Calculations on the reaction Mo(cht)(CO)3 → C10H7MoO3* + H* (by C-H scission; Mo(cht)(CO)3 = tricarbonyl(cycloheptatriene)molybdenum) at a full inhibitor layer of butylphosphonic acid (bound by BuPO3H2 → PC4H10O3* + ½ H2; 5.4 per nm²) on clean (110) facet of W (1.48 nm² of surface per supercell) with rev-vdW-DF2//r2SCAN+rVV10 (remark: not checked against measurements; a surface atom is drawn up, over an unknown barrier; from a constrained structure, not a true saddle; the inhibitors move aside, over an unknown barrier) yield an apparent activation energy relative to the separated reactants of 9.41 eV, a transition-state energy relative to the adsorbed state of 9.97 eV and an ETS(inhibited) − ETS(uninhibited), each at its best site of 14.66 eV.
Calculations on the reaction O-[C3H9Si]* + LaCp3 → O-La(C5H5)2* + [C3H9Si]C5H5 (LaCp3 = tris(cyclopentadienyl)lanthanum) at a full inhibitor layer of (dimethylamino)trimethylsilane (bound by SiMe3(NMe2) + H* → SiC3H9* + C2H7N; 2.5 per nm²) on amorphous HfO2 with 6.7 OH/nm² (1.19 nm² of surface per supercell) with ωB97M-V//r2SCAN+rVV10 (remark: not checked against measurements; one patch of a glass that a learned potential made) yield an apparent activation energy relative to the separated reactants of 1.87 eV, a transition-state energy relative to the adsorbed state of 3.17 eV, an energy of the adsorbed products relative to the separated reactants of 0.43 eV and an energy of the separated products relative to the separated reactants of 0.51 eV.
With rev-vdW-DF2//r2SCAN+rVV10, we obtain for the reaction MoCl5 → MoCl4* + Cl* at a full inhibitor layer of acetone (bound by acetone → C3H5O* + ½ H2; 3.4 per nm²) on bare TiN(100) slab (1.78 nm² of surface per supercell) (remark: not checked against measurements; from a constrained structure, not a true saddle) an apparent activation energy relative to the separated reactants of -2.47 eV and an ETS(inhibited) − ETS(uninhibited), each at its best site of 2.36 eV.
With r2SCAN+rVV10, we obtain for the reaction [C6H5O]* + Ru(tmm)(CO)3 → [C6H5O]Ru(tmm)(CO)2* + CO (Ru(tmm)(CO)3 = tricarbonyl(trimethylenemethane)ruthenium) at a full inhibitor layer of phenol (bound by phenol → C6H5O* + ½ H2; 2.5 per nm²) on clean (0001) facet of Ru (1.57 nm² of surface per supercell) (remark: not checked against measurements) an apparent activation energy relative to the separated reactants of 1.21 eV, a transition-state energy relative to the adsorbed state of 1.83 eV, an energy of the adsorbed products relative to the separated reactants of 0.73 eV and an energy of the separated products relative to the separated reactants of 0.92 eV.
Calculations on the reaction Hf(MeCp)2Me2 → Hf(MeCp)2Me* + Me* (Hf(MeCp)2Me2 = dimethylbis(methylcyclopentadienyl)hafnium) at a full inhibitor layer of aniline (bound by aniline → C6H6N* + ½ H2; 5.4 per nm²) on clean (111) facet of Cu (1.48 nm² of surface per supercell) with rev-vdW-DF2//r2SCAN+rVV10 (remark: not checked against measurements; a higher saddle may lie on the way; a surface atom is drawn up, over an unknown barrier; from a constrained structure, not a true saddle) yield an apparent activation energy relative to the separated reactants of 2.42 eV, a transition-state energy relative to the adsorbed state of 2.88 eV and an ETS(inhibited) − ETS(uninhibited), each at its best site of 2.44 eV.
With HSE06-D3(BJ)//r2SCAN+rVV10, we obtain for the reaction O-H* + MoCl5 → O-MoCl4* + HCl on α-cristobalite SiO2(101) surface with a single-silanol density of 4.9 nm⁻² (1.63 nm² of surface per supercell) (remark: r2SCAN+rVV10 missed its lab check on barriers; a lower path may exist; a proton moves first, over the path's highest saddle) a transition-state energy (relative to the separated reactants, after a proton's move) of -1.08 eV and a transition-state energy of a proton's move on adsorption (relative to the separated reactants) of -0.49 eV.